formula & case & method & result \\
\hline
gaseous AsEt & name: ethylarsenic & ωB97M-V//ωB97X-D3(BJ) & As(4p) character of the attached electron's orbital at the anion's equilibrium geometry 93 %; root-mean-square (RMS) radius of the orbital occupied by the extra electron in the geometry-optimized anion 1.9 Å \\
gaseous AsF3 & name: arsenic trifluoride & ωB97M-V//ωB97X-D3(BJ) & As(4p) character of the attached electron's orbital at the anion's equilibrium geometry 79 %; F(2p) character of the attached electron's orbital at the anion's equilibrium geometry 18 %; root-mean-square (RMS) radius of the orbital occupied by the extra electron in the geometry-optimized anion 1.6 Å \\
gaseous AsCl2(OEt) & name: dichloro(ethoxy)arsine & ωB97M-V//ωB97X-D3(BJ) & As(4p) character of the attached electron's orbital at the anion's equilibrium geometry 72 %; Cl(3p) character of the attached electron's orbital at the anion's equilibrium geometry 20 %; root-mean-square (RMS) radius of the orbital occupied by the extra electron in the geometry-optimized anion 1.9 Å \\
gaseous AsCl2(NHtBu) & name: (tert-butylamino)dichloroarsine & ωB97M-V//ωB97X-D3(BJ) & As(4p) character of the attached electron's orbital at the anion's equilibrium geometry 70 %; N(2p) character of the attached electron's orbital at the anion's equilibrium geometry 14 %; Cl(3p) character of the attached electron's orbital at the anion's equilibrium geometry 11 %; root-mean-square (RMS) radius of the orbital occupied by the extra electron in the geometry-optimized anion 1.9 Å \\
gaseous AsEt2 & name: diethylarsenic & ωB97M-V//ωB97X-D3(BJ) & As(4p) character of the attached electron's orbital at the anion's equilibrium geometry 91 %; root-mean-square (RMS) radius of the orbital occupied by the extra electron in the geometry-optimized anion 1.9 Å \\
gaseous AsH(iPr) & name: hydrido(isopropyl)arsenic & ωB97M-V//ωB97X-D3(BJ) & As(4p) character of the attached electron's orbital at the anion's equilibrium geometry 94 %; root-mean-square (RMS) radius of the orbital occupied by the extra electron in the geometry-optimized anion 1.9 Å \\
gaseous AsHBr2 & name: dibromoarsine & ωB97M-V//ωB97X-D3(BJ) & As(4p) character of the attached electron's orbital at the anion's equilibrium geometry 75 %; Br(4p) character of the attached electron's orbital at the anion's equilibrium geometry 24 %; root-mean-square (RMS) radius of the orbital occupied by the extra electron in the geometry-optimized anion 1.9 Å \\
gaseous AsFCl2 & name: dichlorofluoroarsine & ωB97M-V//ωB97X-D3(BJ) & As(4p) character of the attached electron's orbital at the anion's equilibrium geometry 74 %; Cl(3p) character of the attached electron's orbital at the anion's equilibrium geometry 18 %; F(2p) character of the attached electron's orbital at the anion's equilibrium geometry 6 %; root-mean-square (RMS) radius of the orbital occupied by the extra electron in the geometry-optimized anion 1.8 Å \\